Simulation summary

We ran DFT (r2SCAN) on ScTc (space group Pm-3m) and found that its formation energy is -0.01 eV per atom.

When a double perovskite bismuth iron chromium oxide(01-12) slab is calculated with DFT (r2SCAN), the surface energy is 0.75 J/m².

We ran hybrid DFT (HSE06) on magnesium acetylide (space group P42/mnm) and found that its magnetic moment is 0.00 μB per atom.

We ran DFT (r2SCAN) on Gd2ZrO5 (space group Cmcm) and found that its density is 6.24 g/cm³, its energy above competing phases is 54 meV/atom and its cohesive energy is 7.19 eV/atom.

We ran Boltzmann equation in r2SCAN+rVV10, with Mo's mass set to 140 on 3R-molybdenum disulphide (temperature: 300, mass of: Mo, mass: 140.0) and found that its share of the lattice thermal conductivity that is tunnelling between modes at 300 K by the Boltzmann equation in r2SCAN, with one element's mass changed is 0.03 %, its share of the heat-carrying phonons' scattering that is by four-phonon collisions at 300 K by the Boltzmann equation in r2SCAN, with one element's mass changed is 2.2 %, its free path beyond which half of the heat is carried at 300 K by the Boltzmann equation in r2SCAN, with one element's mass changed is 177.1 nm, its lattice thermal conductivity along a at 300 K by the Boltzmann equation in r2SCAN, with one element's mass changed is 103.85 W/(m K), its lattice thermal conductivity along b at 300 K by the Boltzmann equation in r2SCAN, with one element's mass changed is 103.85 W/(m K) and its lattice thermal conductivity along c at 300 K by the Boltzmann equation in r2SCAN, with one element's mass changed is 2.80 W/(m K).

When a Mg2Zr7O16(-113) slab (space group P-1) is calculated with DFT (r2SCAN), the surface energy is 1.08 J/m².

We ran DFT (r2SCAN) on the (100) surface of MgCd2S3 (space group Cmc21) and found that its surface energy is 0.45 J/m².

When TiPdPb (space group F-43m) is calculated with hybrid DFT (HSE06), the computed least direct gap is 1.49 eV.